{"compound": "HfVPtSe6", "space_group": "#156", "method": "PBE+D3(BJ)", "electronic DOS in a window of about ±0.2 eV centered on the Fermi energy [states/eV per atom]": 0.329, "DOS spin polarization near EF [%]": 65.24, "highest spin magnetic moment among all atomic sites [Bohr magnetons]": 1.354}
{"compound": "gray antimony (Sb)", "system": "under biaxial strain of -1% in the (0001) plane", "method": "PBE", "remark": "doubtful", "electronic DOS in a window of about ±0.2 eV centered on the Fermi energy [states/eV per atom]": 0.084}
{"compound": "RuNiAl4", "space_group": "#166", "system": "fixed RuNiSi4 cell", "method": "PBEsol", "electronic DOS in a window of about ±0.2 eV centered on the Fermi energy [states/eV per atom]": 0.501}
{"compound": "TiNb5", "space_group": "P2/m", "system": "on the lattice of ZrNb5", "method": "PBE", "electronic DOS in a window of about ±0.2 eV centered on the Fermi energy [states/eV per atom]": 1.627}
{"compound": "HfTi2N3", "space_group": "#71", "system": "+2.4% [100] uniaxial strain", "method": "PBE", "electronic DOS in a window of about ±0.2 eV centered on the Fermi energy [states/eV per atom]": 0.424, "strain-induced change in total energy [meV atom⁻¹]": 7.130, "uniaxial stress (+ tensile, − compressive) [GPa]": 9.264}
{"compound": "InAlPSb", "space_group": "R3m", "method": "r2SCAN", "electronic DOS in a window of about ±0.2 eV centered on the Fermi energy [states/eV per atom]": 0.028}
{"compound": "rock-salt scandium antimonide", "space_group": "#225", "method": "PBE", "electronic DOS in a window of about ±0.2 eV centered on the Fermi energy [states/eV per atom]": 0.180, "average Fermi velocity [10⁵ m/s]": 6.584}
{"compound": "PdNi3Ge2Si2", "space_group": "#6", "method": "PBE", "electronic DOS in a window of about ±0.2 eV centered on the Fermi energy [states/eV per atom]": 0.339}